Simulation summary

r2SCAN+rVV10 with PBEsol's Born charges and ε∞ predicts that perovskite-type SrTiO₃ co-doped on the Sr sublattice with 1 Bi and 1 Na per 8 formula units (lowest-energy configuration found, zero stress, space group P1, pseudocubic axes a ≤ b ≤ c, single-domain response at 0 K and constant strain) (remark: this method missed its lab check; functionals give different space groups; the cell is polar, so this may be a frozen ferroelectric's response; its force constants are noisier than usual; omits the quantum motion that keeps real SrTiO3 non-polar) has a ΔPb from 0 to 1 MV/cm (E ∥ b, softer sense) of 25.78 μC/cm2 and a charged energy density for a b-axis field of 1 MV/cm with the dielectrically softer polarity of 6.95 J/cm³.